Computed values

r2SCAN+rVV10 with HSE06 band edges gives P63/mmc Tm(10-11) on F-43m ScPtSb(110) (remark: this method failed a lab check: a barrier's change between two metals on one substrate; 4f levels left out) a Schottky barrier height for electrons of 0.700 eV and a Schottky barrier height for holes of 0.0769 eV. r2SCAN+rVV10 with HSE06 band edges predicts that cubic ScPt3(100)/tetragonal PtS(112) (remark: this method failed a lab check: a barrier's change between two metals on one substrate) has a Schottky barrier height for electrons of 0.685 eV and a Schottky barrier height for holes of 0.882 eV. r2SCAN with HSE06 band edges predicts that the PdCoO2/InGaAs2(001) interface (remark: this method failed a lab check: a barrier's change between two contacts on one III–V crystal; this method failed a lab check: a barrier's change between two nitrides or other such compounds on Si or Ge) has a Schottky barrier height for electrons of -0.486 eV and a Schottky barrier height for holes of 1.00 eV. r2SCAN+rVV10 with HSE06 band edges gives Fm-3m TaN(100) on Fm-3m SrSe(100) (remark: this method failed a lab check: a barrier's change between two metals on one substrate) a Schottky barrier height for electrons of 0.435 eV and a Schottky barrier height for holes of 2.50 eV. r2SCAN+rVV10 with HSE06 band edges predicts that MAX-phase Ti2GaN(0001)/hexagonal AlN(0001)A, lattice match 2 (remark: this method failed a lab check: a barrier's change between two metals on one substrate) has a Schottky barrier height for electrons of 2.61 eV and a Schottky barrier height for holes of 3.03 eV. r2SCAN+rVV10 with HSE06 band edges predicts that I4/m Ta4N5(001) on P63mc AlN(10-10) (remark: this method failed a lab check: a barrier's change between two metals on one substrate) has a Schottky barrier height for electrons of 2.18 eV and a Schottky barrier height for holes of 3.46 eV. r2SCAN+rVV10 with HSE06 band edges gives Fd-3m LaNi2(110) on Ama2 Sr2SnS4(100) (remark: this method failed a lab check: a barrier's change between two metals on one substrate) a Schottky barrier height for electrons of 0.583 eV and a Schottky barrier height for holes of 3.00 eV. r2SCAN+rVV10 with HSE06 band edges predicts that the Ir(001)–anatase-type TiO2(101) interface has a Schottky barrier height for electrons of 0.443 eV. r2SCAN+rVV10 with HSE06 band edges gives monoclinic TaTe2(20-1)/trigonal SnS2(0001) (remark: this method failed a lab check: a barrier's change between two metals on one substrate) a Schottky barrier height for electrons of 0.251 eV and a Schottky barrier height for holes of 2.03 eV. r2SCAN with HSE06 band edges predicts that the Sn/SiGe(110) interface has a Schottky barrier height for electrons of 0.797 eV and a Schottky barrier height for holes of 0.238 eV. r2SCAN+rVV10 with HSE06 band edges gives fcc Cu(111)/trigonal MgI2(0001) (remark: this method failed a lab check: a barrier's change between two metals on one substrate) a Schottky barrier height for electrons of 1.14 eV and a Schottky barrier height for holes of 3.00 eV. r2SCAN+rVV10 with HSE06 band edges gives cubic TiN(100)/6H SiC(10-10) (remark: this method failed a lab check: a barrier's change between two metals on one substrate) a Schottky barrier height for electrons of 1.46 eV and a Schottky barrier height for holes of 1.45 eV. r2SCAN+rVV10 with HSE06 band edges gives single-layer SnS2 in contact with Ag(111) (remark: this method failed a lab check: a barrier's change between two contacts, against spectra) a Schottky barrier height for electrons of 0.138 eV and a Schottky barrier height for holes of 2.33 eV. r2SCAN+rVV10 with HSE06 band edges predicts that bcc W(100)/tetragonal HfO2(001) (remark: this method failed a lab check: a barrier's change between two metals on one substrate) has a Schottky barrier height for electrons of 1.78 eV and a Schottky barrier height for holes of 4.52 eV. r2SCAN+rVV10 with HSE06 band edges predicts that the V(110)–YAlO3(001) interface has a Schottky barrier height for electrons of 2.54 eV. r2SCAN+rVV10 with HSE06 band edges predicts that monolayer PtTe2 on TiC(100) (remark: this method failed a lab check: a barrier's change between two contacts, against spectra) has a Schottky barrier height for electrons of 0.653 eV and a Schottky barrier height for holes of -0.00223 eV. r2SCAN with HSE06 band edges gives Gd on GaP(001) (remark: this method failed a lab check: a barrier's change between two contacts on one III–V crystal; this method failed a lab check: a barrier's change between two nitrides or other such compounds on Si or Ge; 4f levels left out) a Schottky barrier height for electrons of 0.858 eV and a Schottky barrier height for holes of 1.38 eV. r2SCAN+rVV10 with HSE06 band edges predicts that orthorhombic HfSi(210)/c-BN(100) (remark: this method failed a lab check: a barrier's change between two metals on one substrate) has a Schottky barrier height for electrons of 4.03 eV and a Schottky barrier height for holes of 1.77 eV. r2SCAN+rVV10 with HSE06 band edges gives orthorhombic Cr3C2(100)/rhombohedral CuAlO2(01-12) (remark: this method failed a lab check: a barrier's change between two metals on one substrate) a Schottky barrier height for electrons of 1.85 eV and a Schottky barrier height for holes of 1.65 eV. r2SCAN+rVV10 with HSE06 band edges predicts that Cmcm ZrSi(010) on Fdd2 Sr3P4(010) (remark: this method failed a lab check: a barrier's change between two metals on one substrate) has a Schottky barrier height for electrons of 0.676 eV and a Schottky barrier height for holes of 0.825 eV. r2SCAN+rVV10 with HSE06 band edges predicts that I4/mmm In(101) on P63/mmc SrIn2P2(0001) (remark: this method failed a lab check: a barrier's change between two metals on one substrate) has a Schottky barrier height for electrons of 0.861 eV and a Schottky barrier height for holes of 0.142 eV. r2SCAN+rVV10 with HSE06 band edges predicts that fcc Au(111)/cubic Y2O3(110) (remark: this method failed a lab check: a barrier's change between two metals on one substrate) has a Schottky barrier height for electrons of 3.27 eV and a Schottky barrier height for holes of 2.41 eV. r2SCAN with HSE06 band edges predicts that TiGe2 on ZnS(001) (remark: this method failed a lab check: a barrier's change between two contacts on one III–V crystal; this method failed a lab check: a barrier's change between two nitrides or other such compounds on Si or Ge) has a Schottky barrier height for electrons of 1.21 eV and a Schottky barrier height for holes of 2.15 eV. r2SCAN+rVV10 with HSE06 band edges gives fcc Al(111)/rhombohedral ZrCl2(0001) (remark: this method failed a lab check: a barrier's change between two metals on one substrate) a Schottky barrier height for electrons of 0.956 eV and a Schottky barrier height for holes of 0.413 eV.